Computed values

At the r2SCAN level, an O atom (bonded to 2 Ga and 1 Zn; 3.18 Å from the defect) at an O vacancy (charge 0; the missing O was bonded to 1 Ga and 3 Zn; nearest metals Zn at 1.5 Å, Zn at 1.6 Å, Zn at 1.9 Å, Ga at 1.9 Å and Zn at 3.7 Å) in amorphous Ga-Zn oxide (Ga:Zn = 1:1) (remark: such values missed their lab check; a learned potential made the glass) shows a ¹⁷O quadrupole coupling constant (C_Q) of 6.11 MHz and an electric-field-gradient (EFG) asymmetry η of 0.26. According to r2SCAN+rVV10, the reaction O-H* + WF6 → O-WF5* + HF (first ligand exchange) on dried amorphous SiO2, with strained, exposed Si and 1.4 free OH per nm² (1.45 nm² cell) (remark: one patch of a glass that a learned potential made) has a top of the slab's occupied states referenced to vacuum after the step once any gaseous product has left of -8.05 eV, an E_LUMO of the reacted slab vs. vacuum (any gas-phase product removed) of -4.93 eV and a change in slab dipole per cell along the outward normal from before to after the step, once any volatile product has left of -0.04 e Å.